First-principles data

| Compound | Space group | Method | Result |
|---|---|---|---|
| tetragonal NiRhSn$_{4}$ | No. 123 | r²SCAN | density 8.54 g cm⁻³; formation energy with respect to competing phases -2 meV atom⁻¹; crystal binding energy relative to isolated atoms 4.13 eV atom⁻¹; electronic density of states at the Fermi level N(E$_{F}$) 0.38 per eV per atom |
| MgVO3 | Cmcm | r²SCAN | density 2.95 g cm⁻³; formation energy with respect to competing phases -1 meV atom⁻¹; crystal binding energy relative to isolated atoms 5.80 eV atom⁻¹ |